Calculated properties

optB88-vdW//rev-vdW-DF2 gives the dissociation of adsorbed (CH3)3CNH2 into adsorbed CH3C(CH2)(CH3)NH2 and H on Ru(0001) with 1.3 preadsorbed ethylbenzene molecules per nm² (1.59 nm² cell, PhEt: ethylbenzene) (remark: the same calculation in rev-vdW-DF2 missed its lab check on clean surfaces' barriers; any barrier to entering the layer is left out) a transition-state energy referenced to the vapor-phase reactant of -0.50 eV.
RPBE//rev-vdW-DF2 gives the reaction Co(iPr-amd)2* → Co(CH3CH(CH3)NC(CH3)NC(CH3)CH3)(iPr-amd)* + H* on Co/Si-terminated CoSi(100) precovered with 10.2 H per nm² (1.56 nm² cell, iPr-amd: N,N'-diisopropylacetamidinate) (remark: the barrier may be far too high, as the path may not begin at the reactant's lowest pose; may be bound too weakly, as this method favours another spin) a transition-state energy referenced to the vapor-phase reactant of 3.00 eV and a ΔΔE_TS (covered − clean, each vs. gas phase) of 2.42 eV.